DFT results

We ran rev-vdW-DF2 on CH3C(O)N adsorbed on Co(0001) and found that its total net Bader charge summed over the adsorbate atoms is -0.92 e, its Δφ on adsorption at 0.85 nm² per adsorbate is -0.61 eV and its upper end of the adsorbate's harmonic vibrational spectrum is 3065 cm-1.
We ran r2SCAN meta-GGA on interstitial oxygen in amorphous In2O3 (defect charge state -1, O forming 2.16, 2.29 and 2.32 Å bonds with In) (remark: a learned potential made the glass) and found that its Bader effective charge of that O is -0.97 e.
We ran G0W0@PBEsol on r²SCAN+rVV10 geometries on anatase TiO2 ((101) film at +2% biaxial strain, space group C2/m) (remark: not checked against measurements) and found that its computed E_gap is 3.89 eV.
We ran rev-vdW-DF2 + harmonic transition-state theory on C out-diffusion at the Si-terminated tetragonal WSi2(112) surface (1.2 C/nm², subsurface (≤ 2.15 Å deep) → surface, most stable site of each) (remark: not checked against measurements; a lower route may have been missed) and found that its decimal logarithm of the rate constant k in reciprocal seconds at 200 °C is 8.9, its decimal logarithm of the rate constant k in reciprocal seconds at 300 °C is 9.7 and its decimal logarithm of the rate constant k in reciprocal seconds at 400 °C is 10.2.
We ran ωB97M-V/SMD//B3LYP-D4 on the oxidative reaction of CH3C(O)OOH with the Ge–Ge linkage of Ge(GeH3)F2–GeH3 (a molecular model of germanium) in aqueous medium (3 additional explicit water molecules, 1 M etchant, stepwise oxidation) (remark: this method missed its lab check; in ωB97M-V/SMD it lies below a neighboring minimum, so is no barrier from that side) and found that its Gibbs free energy of the first transition state (Ge-O bond formation and H transfer) relative to the separated reactants at 25 °C is 37.3 kJ mol⁻¹.
When the CH3C(CH2)N adsorbate on Mo(321) is calculated with rev-vdW-DF2, the total net Bader charge summed over the adsorbate atoms is -1.29 e, the Δφ on adsorption at 1.11 nm² per adsorbate is -0.38 eV and the upper end of the adsorbate's harmonic vibrational spectrum is 2996 cm-1.
When the gas-phase ion-pair formation e⁻ + Ta(O)Me → TaMe⁺ + O⁻ + e⁻ is calculated with ωB97M-V//ωB97X-D3(BJ) (remark: not checked against measurements; spin-contaminated), the thermochemical reaction threshold ΔE(0 K) is 13.34 eV.
When an O atom (of a hydroxyl; neighbours Ga at 1.89 Å (which has 4 O), Zn at 2.02 Å (4 O); H at 0.973 Å; 0.97 Å from the defect) at interstitial H (charge +1; as a hydroxyl; nearest metals Ga at 2.4 Å, Zn at 2.5 Å, Ga at 2.7 Å, Ga at 3.4 Å and Zn at 3.5 Å) in low-density amorphous InGaZnO4 (5.24 g/cm³) is calculated with HSE06 ΔSCF on r²SCAN geometries (remark: a learned potential made the glass; without the cell's charged background, about 0.2 eV higher per unit of positive charge), the ΔEB(O 1s) with respect to the pristine-film O average is 1.37 eV.
We ran RPBE + a Boltzmann size-effect model on Ni2ZrAl in Fm-3m ((111) top surface, current in that plane and perpendicular to [10-1], single crystal with fully diffuse surfaces) (remark: not checked against measurements; its bulk resistivity comes from a calculation that missed its lab check; the lattice has imaginary phonons at 295 K in one or more functionals) and found that its thin-film resistivity at 295 K and 5 nm thickness is 73.0 uOhm cm, its thin-film resistivity at 295 K and 10 nm thickness is 65.6 uOhm cm and its thin-film resistivity at 295 K and 20 nm thickness is 62.3 uOhm cm.
We ran transition-state theory on HSE06-D3(BJ)//r²SCAN+rVV10 on the reaction O-H* + Ru(EtCp)2 → O-Ru(EtCp)* + EtCpH (Ru(EtCp)2 = bis(ethylcyclopentadienyl)ruthenium) at a full inhibitor layer of aniline (bound by aniline + OH* → C6H6N* + H2O; 3.9 per nm²), less one molecule per cell, on a-Ta2O5 with an OH site density of 4.7 sites/nm² (1.27 nm² supercell, gas pressure 10 Pa) (remark: not checked against measurements; crowded by its periodic images; from a constrained structure, not a true saddle; one patch of a glass that a learned potential made; the product can fall back, so it assumes a further step that takes 1 s; the slab has a lower form; with estimated vibrations) and found that its log₁₀ of the net reaction rate per surface site (s⁻¹) at 150 °C, side reactions ignored is -21.8, its log₁₀ of the net reaction rate per surface site (s⁻¹) at 250 °C, side reactions ignored is -16.8 and its log₁₀ of the net reaction rate per surface site (s⁻¹) at 350 °C, side reactions ignored is -13.4.
When ruthenium aluminide in Pm-3m (compressive loading in the [100] direction, uniaxial stress state) is calculated with r2SCAN meta-GGA (remark: the structure may change to another form before the highest stress; past the first instability in r2SCAN), the Ru–Ru distance for the most elongated neighbor pair under 19.5% compressive strain is 3.254 Å, the Ru–Ru distance for the most elongated neighbor pair under 20% compressive strain is 3.273 Å, the Ru–Ru distance for the most elongated neighbor pair under 22% compressive strain is 3.337 Å, the Ru–Ru distance for the most elongated neighbor pair under 24% compressive strain is 3.394 Å, the Ru–Ru distance for the most elongated neighbor pair under 26% compressive strain is 3.448 Å and the Ru–Ru distance for the most elongated neighbor pair under 28% compressive strain is 3.493 Å.
We ran r2SCAN meta-GGA on a Ga atom (neighbours O at 1.83, 1.93 and 1.94 Å; nearest metal Ga at 2.95 Å; 1.74 Å from the defect) with the most spin in its sphere at an O vacancy (charge +1; the missing O was bonded to 3 Ga; nearest metals Ga at 1.7 Å, Ga at 1.9 Å, Ga at 2.6 Å, Ga at 3.4 Å and Zn at 3.4 Å) in non-crystalline In–Ga–Zn oxide with [In]:[Ga]:[Zn] = 1:2:1 (remark: not checked against measurements; a learned potential made the glass; this method's Ga and In couplings were 30 to 70% too small in two measured radicals; the isotropic part lacks core polarization; this form is never the stable one in HSE06) and found that its ⁶⁹Ga isotropic hyperfine coupling constant is 1165 MHz, its principal hyperfine parameter Aii(⁶⁹Ga), smallest by absolute value is 1111 MHz, its intermediate-magnitude principal value of the ⁶⁹Ga hyperfine tensor is 1113 MHz and its ⁶⁹Ga hyperfine principal value (largest in magnitude) is 1270 MHz.
We ran PBEsol (partly with r²SCAN force constants) + T-matrix and Boltzmann transport on N on O's site in β-Ga2O3 in C2/m (threefold (two tetrahedral Ga neighbors) O site, charge -1, no free-carrier scattering, 1e20 defects/cm³) (remark: the same calculation in r2SCAN missed its lab check on dopants that give free carriers; the defect's scattering is probably a little low) and found that its average defect scattering rate of 1.5 THz phonons from the force-constant difference alone is 0.28 ns⁻¹, its average defect scattering rate of 2 THz phonons from the force-constant difference alone is 1.5 ns⁻¹, its average defect scattering rate of 3 THz phonons from the force-constant difference alone is 4.8 ns⁻¹, its average defect scattering rate of 4 THz phonons from the force-constant difference alone is 22 ns⁻¹ and its average defect scattering rate of 6 THz phonons from the force-constant difference alone is 28 ns⁻¹.
We ran r²SCAN on HSE06 geometries on Ge on Al's site next to a vacancy of Al in alpha-Al2O3 in R-3c (charge 0, spin 1, about C1 symmetry, nucleus: Al with 6 O at 1.84 to 1.99 Å, 1.87 Å from the atom with the most spin, mean of 2 alike) (remark: the ground state is unsure; the isotropic part lacks core polarization) and found that its isotropic component of the aluminum-27 hyperfine interaction is -9.53 MHz and its axial hyperfine coupling constant b of ²⁷Al with A∥ = a + 2b is 0.53 MHz.
We ran transition-state theory on rev-vdW-DF2//r²SCAN+rVV10 on HfCl4 adsorbed on a full inhibitor layer of (3-aminopropyl)triethoxysilane (bound by APTES + H* → SiC7H18NO2* + C2H6O; 1.4 per nm²) on amorphous SiO2 with 4.1 OH per nm² (1.45 nm² cell, gas at 10 Pa) (remark: not checked against measurements; one patch of a glass that a learned potential made; the slab has a lower form; with estimated vibrations) and found that its log10 of the equilibrium fractional coverage of the molecular (non-dissociated) precursor state at 250 °C, ignoring its reactions is -7.7.
We ran r²SCAN+rVV10 on the reaction [C4H9S]* + Hf(NO3)4 → NO3* + [C4H9S]Hf(NO3)3 at a full inhibitor layer of butanethiol (bound by BuSH → C4H9S* + ½ H2; 6.1 per nm²) on bare Cu(111) slab (1.48 nm² surface unit cell) (remark: not checked against measurements; a surface atom is drawn up, over an unknown barrier; an inhibitor lifts off the surface, over an unknown barrier; includes a rearrangement of the surface; the top may be a constrained point on the way into the layer) and found that its apparent barrier (transition state vs. separated reactants) is 2.42 eV.
We ran transition-state theory on r²SCAN+rVV10 on dimethylbis(methylcyclopentadienyl)hafnium adsorbed on bare W(110) slab (1.13 nm² supercell, gas pressure 10 Pa) (remark: crowded by its periodic images; the adsorbed molecule has a nearly broken bond) and found that its log10 of the equilibrium fractional coverage of the molecular (non-dissociated) precursor state at 250 °C, ignoring its reactions is 0.0.
When the etch step (*Si)SiF3 → *SiF + SiF2(g) (SiF2 leaving; once the site has reacted with 2 F2) on Si(110):F (1 F per top Si) (1.25 nm² supercell) is calculated with HSE06-D3(BJ)//r²SCAN+rVV10 (remark: not checked against measurements; may include the relief of strain in an etched pit), the reaction energy (to the adsorbed products, before desorption) is 0.93 eV.
When an In atom (with a share of the trapped electrons; neighbours O at 2.09, 2.10 and 2.17 Å; nearest metal In at 3.01 Å; 1.44 Å from the defect) at an O vacancy (charge 0; the missing O was bonded to 3 In; nearest metals In at 1.4 Å, In at 2.1 Å, In at 2.2 Å, In at 3.2 Å and In at 3.6 Å) in amorphous In-Ga-Zn oxide (In:Ga:Zn = 10:1:1) is calculated with r2SCAN meta-GGA (remark: a learned potential made the glass), the sphere-projected s population difference for the same atom (defective minus defect-free) is 0.14.
We ran r2SCAN meta-GGA on the prismatic SF lying in the (11-20) plane of silicon carbide in P63mc (one half-crystal displaced by 1/2[1-101] relative to the other) and found that its expansion normal to the fault plane is 0.151 Å.
When a freestanding 0.67 nm thick membrane with (111) surface orientation, made of iridium in Fm-3m (slab of 3 atomic layers, ordered N adlayer (7.8 atoms/nm²) on the top surface) is calculated with r2SCAN meta-GGA (remark: the adsorbed layer is unstable against desorbing as molecules), the DOS(EF) normalised by the number of atoms in the conductor is 0.931 states/(eV atom).
We ran r²SCAN+rVV10 on Sn(NMe2)4 adsorbed on bare Pt(111) (non-dissociative adsorption, θ = 0.94 nm⁻²) (remark: partly dissociated, with a bond stretched by over 18%) and found that its deformation energy of the surface is 0.23 eV, its distortion energy of the adsorbate, E_dist,ads is 2.80 eV, its interaction energy of the deformed adsorbate and surface is -7.54 eV and its nonlocal dispersion contribution to the adsorption energy is -1.44 eV.
We ran a collision-limit estimate on ωB97M(2)//PBE0-D3(BJ) with Lindemann falloff on the gas-phase reaction CH3CH(OH)CH2NCH2 → CH3CH(CH2)OH + CH2N (remark: not checked against measurements) and found that its log10 of the upper-bound first-order rate constant (s⁻¹) at 300 °C under 100 Pa of N2 is -9.4.
We ran RPBE on Cu at the Al position in titanium trialuminide in I4/mmm (Wyckoff position 2b (Al), D0_22 phase) (remark: not checked against measurements) and found that its formation energy above that of the most favorable Cu site, at the Al-rich extreme where the formation energy of a native defect falls to zero is 1.30 eV, its formation energy above that of the most favorable Cu site, at the Ti-rich extreme where the formation energy of a native defect falls to zero is 0.33 eV and its formation energy relative to the most stable Cu site, at the midpoint of the chemical potential range is 0.33 eV.
When the reaction Si3H8(g) → Si2H5* + SiH3* (dissociative adsorption) at the two atoms of one dimer (bare Ge and bare Ge) on Ge(001)-(2×1) with all other surface sites capped by H (surface cell area 2.56 nm²) is calculated with r²SCAN+rVV10 (remark: not checked against measurements), the binding energy before reaction (negative if bound) is -0.52 eV and the product energy referenced to the separated reactants, at the energetically preferred site found is -2.23 eV.
We ran LAK + Boltzmann transport on Al/Pt-terminated B20 PtAl(100) with a flat, clean surface (cut with its top layer 0.92 Å above the next (Al/Pt) layer, termination variant 1, primitive surface cell) (remark: the same calculation in r2SCAN missed its lab check on pure metals; leaves out conduction by topological surface states) and found that its non-specularity 1 − p of electron scattering (0 if specular) is 0.415, its (ρ_film − ρ0)·t/2 for a thick film with two identical surfaces, averaged over current directions is 32.19 μΩ cm nm, its excess resistivity–thickness product per surface in the thick-film limit, along the less resistive of two orthogonal in-plane directions is 29.99 μΩ cm nm, its thick-film (ρ − ρ_bulk)·d per surface for current along the more resistive of two perpendicular in-plane axes is 34.40 μΩ cm nm, its diffuse scattering fraction 1 - p before relaxation (0 for specular scattering) is 0.392 and its fully diffuse value of one surface's contribution to (ρ − ρ0)d in a thick film is 77.54 μΩ cm nm.
When gaseous MnI(CO)2 (name: dicarbonyliodomanganese) is calculated with PBE0-D3(BJ)//ωB97X-D3(BJ) (remark: not checked against measurements; probably a little low, as the bonds to iodine come out too short), the vertical EA is 1.44 eV and the E(neutral) − E(anion) at the anion's equilibrium geometry is 2.34 eV.
We ran transition-state theory on optB88-vdW//r²SCAN+rVV10 on the reaction SiMe3(NEt2) → C7H18NSi* + H* (by C-H scission, with the H going to the surface's N; SiMe3(NEt2) = (diethylamino)trimethylsilane) on bare (100) face of TiN (1.16 nm² supercell, gas pressure 10 Pa) (remark: r2SCAN+rVV10 missed its lab check on sticking probabilities; with estimated vibrations) and found that its log10 of the first-order rate constant for reaction of the adsorbed species, in s⁻¹, at 250 °C is 1.2.
We ran HSE06+D3(BJ) on an O vacancy near the interface of amorphous SiO2 on monolayer MoS2 (2.7 Å deep in the a-SiO2 layer measured from interface 1, bonded to 2 Si) (remark: one site in one model; not converged with the cell's size; this method missed its lab check) and found that its (+2/0) charge transition level above the VBM of monolayer MoS2 is 0.08 eV, its transition level below conduction band of monolayer MoS2 (+2/0) is 2.04 eV, its +2/0 CTL referenced to the VBM of amorphous SiO2 is 2.79 eV and its energy from the +2/0 transition level up to the amorphous SiO2 CBM is 4.68 eV.
When a rutile cell of 8 TiO2 formula units with 1 Ti replaced with Y and 1 H inserted interstitially (stress-free P1 phase, most stable arrangement tested, ideal rutile frame with a ≤ b, single-domain state at fixed strain and 0 K) is calculated with DFT-LDA (remark: the same calculation in r2SCAN+rVV10 missed its lab check; undoped rutile TiO2 comes out much too soft), the dielectric constant along c between fields of ±1 MV/cm is 75.5, the field-induced polarization at 1 MV/cm along c (stiffer field polarity) is 6.47 μC/cm², the stored energy density at 1 MV/cm along c (stiffer field polarity) is 3.20 J/cm³, the induced polarization P_ind at E = 1 MV/cm (along c, softer polarity) is 6.73 μC/cm² and the ESD at 1 MV/cm (along c, softer polarity) is 3.37 J/cm³.
When an excess chlorine atom in a-TaN (mean across simulation boxes, uncorrected for zero-point motion) is calculated with RPBE on rescaled r²SCAN geometries (remark: not checked against measurements; an unconverged hop may be higher; the glass itself settled at a saddle, which makes this unsure; leaves out a cell with no converged saddle; for H in metallic glasses such barriers are mostly above the measured ones; a learned potential made the glass), the activation energy of permeability (per atom, from Cl2 gas) is 4.14 eV.
We ran r2SCAN meta-GGA on an ordered alloy formed by replacing 1 out of every 8 Al atoms with Be in aluminum nitride in P63mc (B4 parent lattice, cell formula Al7BeN8, cell symmetry P3m1, total charge 0, shear plane (10-10), shear direction [-12-10], all other stresses zero) and found that its shear-induced dilatation at 21% shear strain is -1.6 %, its shear-induced dilatation at 23.2% shear strain is -2.0 %, its shear-induced dilatation at 24.5% shear strain is -2.3 %, its shear-induced dilatation at 26.2% shear strain is -2.8 % and its shear-induced dilatation at 28% shear strain is -3.6 %.